First-principles data

According to LAK, Zr2PtS6 (P-3m1) (remark: doubtful: it includes the strain energy of another functional's geometry) has an energy of formation of -1.36 eV per atom.